First-principles data

amorphous-phase HfF4, reaction Hf* + 4 F* + SiCl4(g) → Hf vacancy + HfF3Cl(g) + SiFCl3(g) at a top Hf atom (originally bonded to 6 F), lateral cell area of 1.39 nm² / rev-vdW-DF2//r2SCAN+rVV10 (remark: r2SCAN+rVV10 missed its lab check on which materials etch; one site of one small amorphous model) / overall ΔE per removed atom: 1.95 eV
MgCl2 (bulk) [R-3m], etch reaction MgCl2(s) + 2 CF3COOH(g) → Mg(CF3COO)2(g) + 2 HCl(g) / RPBE//r2SCAN+rVV10 (remark: only r2SCAN+rVV10 has a lab check's verdict) / overall ΔE per removed atom: 1.19 eV
LiF(100), reaction Li* + F* + Hhfac(g) → Li vacancy + Li(hfac)(g) + HF(g) at a top Li atom (originally bonded to 5 F), 1.18 nm² cell / ωB97M-V//r2SCAN+rVV10 (remark: r2SCAN+rVV10 missed its lab check on which materials etch) / overall ΔE per removed atom: 2.96 eV
HfO2 (bulk) [P21/c], etch reaction HfO2(s) + 4 Hhfac(g) → Hf(hfac)4(g) + 2 H2O(g) / r2SCAN+rVV10 / overall ΔE per removed atom: -0.71 eV
ZnO (bulk) [P63mc], etch reaction ZnO(s) + 2 Hacac(g) → Zn(acac)2(g) + H2O(g) / r2SCAN+rVV10 / overall ΔE per removed atom: 0.34 eV
β-ZrF4 (100) surface, reaction Zr* + 4 F* + Al(CH3)3(g) → Zr vacancy + ZrF3(CH3)(g) + AlF(CH3)2(g) at a top Zr atom (originally bonded to 6 F), lateral cell area of 1.54 nm² / RPBE//r2SCAN+rVV10 (remark: r2SCAN+rVV10 missed its lab check on which materials etch) / overall ΔE per removed atom: 0.91 eV
fluorinated β-Ga2O3(010) with 11.6×10¹⁴ F/cm², reaction Ga* + 3 F* + 2 H2O(g) → Ga vacancy + GaF(OH)2(g) + 2 HF(g) at a top Ga atom (originally bonded to 3 F and 2 O), lateral cell area of 1.37 nm² / HSE06-D3(BJ)//r2SCAN+rVV10 (remark: r2SCAN+rVV10 missed its lab check on which materials etch; the surface is metastable, as it has a lower form) / overall ΔE per removed atom: 4.70 eV
LaF3 (bulk) [P-3c1], etch reaction LaF3(s) + HCl(g) → LaF2Cl(g) + HF(g) / RPBE//r2SCAN+rVV10 (remark: only r2SCAN+rVV10 has a lab check's verdict) / overall ΔE per removed atom: 2.44 eV
MnCl2 (bulk) [R-3m], etch reaction MnCl2(s) + 2 CH4(g) → Mn(CH3)2(g) + 2 HCl(g) / r2SCAN+rVV10 / overall ΔE per removed atom: 6.74 eV
Al2O3 (bulk) [R-3c], etch reaction 1/2 Al2O3(s) + 3 HCOOH(g) → Al(HCOO)3(g) + 1.5 H2O(g) / r2SCAN+rVV10 / overall ΔE per removed atom: 0.70 eV
β-PbF2 (111) surface, reaction Pb* + 2 F* + Si(CH3)3(OCH3)(g) → Pb vacancy + PbF(OCH3)(g) + SiF(CH3)3(g) at a top Pb atom (originally bonded to 7 F), lateral cell area of 1.35 nm² / RPBE//r2SCAN+rVV10 (remark: r2SCAN+rVV10 missed its lab check on which materials etch; the vacancy's form may be peculiar to r2SCAN+rVV10) / overall ΔE per removed atom: 2.81 eV
bulk SnF4 [I4/mmm], etch reaction SnF4(s) + 2 HNMe2(g) → SnF2(NMe2)2(g) + 2 HF(g) / HSE06-D3(BJ)//r2SCAN+rVV10 (remark: only r2SCAN+rVV10 has a lab check's verdict) / overall ΔE per removed atom: 2.42 eV
bare rutile TiO2(110), reaction Ti* + 4 CF3COOH(g) → Ti vacancy holding 4 H + Ti(CF3COO)4(g) at a top Ti atom (originally bonded to 5 O), 1.15 nm² cell / HSE06-D3(BJ)//r2SCAN+rVV10 (remark: r2SCAN+rVV10 missed its lab check on which materials etch; sensitive to the slab's thickness) / overall ΔE per removed atom: -0.37 eV
(110) surface of ZnF2, reaction Zn* + 2 F* + Hhfac(g) → Zn vacancy + ZnF(hfac)(g) + HF(g) at a top Zn atom (originally bonded to 5 F), lateral cell area of 1.65 nm² / HSE06-D3(BJ)//r2SCAN+rVV10 (remark: r2SCAN+rVV10 missed its lab check on which materials etch) / overall ΔE per removed atom: 3.06 eV
ZrF4 (bulk) [C2/c], etch reaction ZrF4(s) + 4 CH3OH(g) → Zr(OCH3)4(g) + 4 HF(g) / RPBE//r2SCAN+rVV10 (remark: only r2SCAN+rVV10 has a lab check's verdict) / overall ΔE per removed atom: 2.50 eV
bulk YF3 [Pnma], etch reaction YF3(s) + HCOOH(g) → YF2(HCOO)(g) + HF(g) / ωB97M-V//r2SCAN+rVV10 (remark: only r2SCAN+rVV10 has a lab check's verdict) / overall ΔE per removed atom: 4.41 eV